Formula & System & Theory & Mean B–O distance (defect B to 3 O neighbours) [angstrom] & Mean F–Mg distance (defect F to 3 Mg neighbours) [angstrom] & Total spin magnetic moment [Bohr magnetons] \\
\hline
B1 MgO & $\mathrm{F_{O}}$-$\mathrm{B_{Mg}}$ associate, q = +2, point group Cs & r2SCAN & 1.405 & 2.112 & 0 \\